First-principles data

Task: estimate the DFT (r2SCAN) result for Ni3Pt5 (P4/mmm).
Answer: bulk modulus 243 GPa

Q: What does DFT (r2SCAN) give for the hafnium rhodium arsenide Hf6RhAs2 (P-62m, hexagonal)?
A: The minimum hafnium–rhodium bond distance d_min is 2.61 Å and the minimum hafnium–arsenic bond distance d_min is 2.84 Å.

Task: estimate the DFT (r2SCAN) result for the holmium nickel germanide HoNiGe2 (Cmcm, orthorhombic).
Answer: average Bader charge of Ho 1.63 e, average Bader charge of Ni -0.59 e and average Bader charge of Ge -0.52 e

Task: estimate the r2SCAN+rVV10 result for Rb2ZnPH (P21/m, monoclinic).
Answer: rubidium 4p occupation number per atom 6.0, rubidium 4p band centre (filled states only, valence band top at zero) -11.58 eV, zinc 3d occupation number per atom 10, zinc 3d band centre (filled states only, valence band top at zero) -6.51 eV, phosphorus 3p occupation number per atom 4.8 and phosphorus 3p band centre (filled states only, valence band top at zero) -0.87 eV